Computed values

[HISS] rhombohedral molybdenum diboride, tin-on-molybdenum substitution, 1 in every 8 substituted: density of states within about 0.4 eV of the Fermi level = 0.175 states/eV per atom
[r2SCAN+rVV10] MnIn2GeO6 [R3], neutral vacancy on the indium sublattice (site 2 of 2), supercell size: 40 atoms: net spin moment of the cell = 17 μB, largest spin moment on one atom = 4.310 μB
[LDA] Y2Au2Zn3 [C2/m] (remark: doubtful: it includes the strain energy of another functional's geometry): formation energy = -0.6 eV/atom
[r2SCAN] Pt2CuAl [I4/mmm]: lattice constant a = 4.006 Å, lattice constant c = 6.858 Å, density = 14.51 g/cm³, mean distance to the nearest neighbour = 2.637 Å, shortest distance between two atoms = 2.637 Å
[r2SCAN+rVV10] MgZrN2 [I41/amd]: theoretical band gap = 1.0 eV
[LDA] 4H-lead iodide, isolated sheet, 4-layer: electron affinity = 4.3 eV
[HSE06+D3(BJ)] ScSbS3 [P21/m]: theoretical band gap = 1.2 eV
[PBEsol] MgCdSe2 [P-4m2], As substituting for Se, 1 in 16: substitution energy = 2.6 eV
[r2SCAN] Pb2HfNbO6 [I4mm], neutral vacancy on the oxygen sublattice (site 3 of 3), supercell size: 30 atoms: mean outward shift of the defect site's first shell of neighbours = -0.115 Å, largest shift of a host atom = 0.515 Å
[PET-OMat-S (machine-learned potential)] Ti6TaIn5 [Cmmm]: shear modulus (Hill average) = 34.35 GPa, Young's modulus (Hill average) = 92.45 GPa, Poisson's ratio (Hill average) = 0.346
[HSE06] PbBrI [Pnma], (001) facet, t_film = 10.6 Å (remark: doubtful: it includes the strain energy of another functional's geometry): surface energy = 0.2 J/m2
[HSE06] Cd2ZnSeTe2 [I-4m2], neutral antisite tellurium on the selenium sublattice, pure-element reservoirs, 30-atom supercell (remark: doubtful: it includes the strain energy of another functional's geometry): formation energy = 0.4 eV